Calculated properties

compound & space group & method & result \\
\hline
AlFe₂Mo & P4/mmm & r2SCAN & n(Fe 3d) per atom summed over filled states 6.8; Fe 3d-band center vs. EF (occupied states) -2.56 eV; n(Mo 4d) per atom summed over filled states 5.4; Mo 4d-band center vs. EF (occupied states) -2.67 eV; n(Al 3p) per atom summed over filled states 2.5; Al 3p-band center vs. EF (occupied states) -3.69 eV \\
ZrCoP & Pnma & r2SCAN & n(Zr 4d) per atom summed over filled states 3.3; Zr 4d-band center vs. EF (occupied states) -3.06 eV; n(Co 3d) per atom summed over filled states 8.0; Co 3d-band center vs. EF (occupied states) -2.00 eV; n(P 3p) per atom summed over filled states 3.7; P 3p-band center vs. EF (occupied states) -5.04 eV \\
Li3AuSe2 & Ibam & r2SCAN & n(Au 5d) per atom summed over filled states 9.6; VBM-referenced center of mass of the occupied Au 5d partial DOS -3.10 eV; n(Se 4p) per atom summed over filled states 5.2; VBM-referenced center of mass of the occupied Se 4p partial DOS -1.99 eV \\
NdIrIn2 & Cmcm & r2SCAN & n(Nd 5d) per atom summed over filled states 2.1; Nd 5d-band center vs. EF (occupied states) -2.59 eV; n(Ir 5d) per atom summed over filled states 8.1; Ir 5d-band center vs. EF (occupied states) -2.39 eV; n(In 5s) per atom summed over filled states 1.1; In 5s-band center vs. EF (occupied states) -6.09 eV \\
CaMg₈Rh₄ & I4/mmm & r2SCAN & n(Rh 4d) per atom summed over filled states 8.9; Rh 4d-band center vs. EF (occupied states) -1.92 eV \\
CuHfZn₂ & Cmcm & r2SCAN & n(Hf 5d) per atom summed over filled states 3.5; Hf 5d-band center vs. EF (occupied states) -2.18 eV; n(Cu 3d) per atom summed over filled states 9.7; Cu 3d-band center vs. EF (occupied states) -3.40 eV; n(Zn 3d) per atom summed over filled states 9.9; Zn 3d-band center vs. EF (occupied states) -7.44 eV \\
Al₂NiPt₆ & Fmmm & r2SCAN & n(Ni 3d) per atom summed over filled states 8.8; Ni 3d-band center vs. EF (occupied states) -1.91 eV; n(Pt 5d) per atom summed over filled states 9.0; Pt 5d-band center vs. EF (occupied states) -3.55 eV; n(Al 3p) per atom summed over filled states 2.2; Al 3p-band center vs. EF (occupied states) -5.05 eV \\
C₁₅H₁₃N₃ & P1̄ & r2SCAN+rVV10 & n(C 2p) per atom summed over filled states 2.8; VBM-referenced center of mass of the occupied C 2p partial DOS -4.96 eV; n(H 1s) per atom summed over filled states 0.7; VBM-referenced center of mass of the occupied H 1s partial DOS -5.71 eV; n(N 2p) per atom summed over filled states 3.6; VBM-referenced center of mass of the occupied N 2p partial DOS -4.43 eV \\